LDA on r2SCAN+rVV10 geometries run on (001)-oriented monoclinic P21/c Hf0.5Zr0.5O2 between two O-ended IrO2(100) electrodes, short-circuited, 8 cation planes thick, ordered alloy, clamped to the polar phase's lattice, twofold axis a along the polar phase's long axis, rutile IrO2 strained to fit the film, abrupt single-domain model (remark: not checked against measurements; the reference film became distorted at an interface) finished: energy relative to the same capacitor with the film in the polar phase = 14 meV per formula unit, two-interface and field contribution to the energy versus the polar capacitor = 0.54 J m⁻²
r2SCAN+rVV10 run on tetragonal P42/nmc Hf0.5Zr0.5O2 (100) film sandwiched between Ir(110) electrodes under short-circuit conditions, 8 cation planes thick, ordered alloy, clamped to the polar phase's lattice, pseudocubic indices, fourfold axis in the plane along the polar phase's long axis, fcc Ir strained to fit the film, abrupt single-domain model (remark: not checked against measurements) finished: energy relative to the same capacitor with the film in the polar phase = 58 meV per formula unit, two-interface and field contribution to the energy versus the polar capacitor = -0.05 J m⁻²